Calculations on CaFeSn2O6 in P42/nmc, no. 137 (T/K = 300) with r2SCAN+U yield a frequency below which phonons contribute 50% of κ_L of 61 cm^-1 and a frequency below which phonons contribute 90% of κ_L of 244 cm^-1.
Calculations on CaMg2AsP in P3m1, no. 156 (T/K = 600) with DFT (r2SCAN) yield a frequency below which phonons contribute 50% of κ_L of 82 cm^-1 and a frequency below which phonons contribute 90% of κ_L of 159 cm^-1.
Calculations on La4O4Se2S in Amm2, no. 38 (T/K = 300) with DFT (r2SCAN) yield a frequency below which phonons contribute 50% of κ_L of 59 cm^-1 and a frequency below which phonons contribute 90% of κ_L of 313 cm^-1.
With DFT (r2SCAN), we obtain for CaGe2NbO7 in C2, no. 5 (T/K = 300) a frequency below which phonons contribute 50% of κ_L of 92 cm^-1 and a frequency below which phonons contribute 90% of κ_L of 334 cm^-1.